Simulation summary

| Formula | Symmetry | Case | Method | Remark | Result |
|---|---|---|---|---|---|
| cubic InAlSc | F-43m | - | DFT (PBEsol) | without LO-TO splitting | highest zone-center phonon 303 cm⁻¹ |
| Co2Ge2STe3 | R3m | on the lattice of Sn2Ge2STe3 | r2SCAN meta-GGA | - | magnetic moment 0.18 μB per atom |
| hexagonal GaNiMo | P-62m | on the lattice of TaNiGa | HSE06 hybrid DFT | - | density of states within about 0.2 eV of the Fermi level 0.816 states/eV per atom |
| tetragonal Al2RhTi | P4mm | - | r2SCAN meta-GGA | - | density of states within about 0.2 eV of the Fermi level 0.767 states/eV per atom; mean Fermi velocity 2.370 10⁵ m/s; elastic constant C11 146.1 GPa; elastic constant C12 162.6 GPa; elastic constant C13 137.9 GPa; elastic constant C33 169.8 GPa |
| trigonal Ba3OS2 | P-3m1 | +1.6% uniaxial strain along [1-100] | r2SCAN meta-GGA | - | calculated smallest direct gap 2.565 eV |
| tetragonal CoHfGe2 | P4/nmm | - | mBEEF | - | formation energy -0.52 eV per atom |
| open-framework Si (Si24) | - | +1% biaxial strain in the (010) plane | r2SCAN meta-GGA | - | energy relative to the unstrained cell 2.453 meV/atom; mean in-plane stress, positive in tension 1.779 GPa |
| monoclinic HgAg2GeS3Te | Cm | - | DFT (PBEsol) | - | bulk modulus 48 GPa |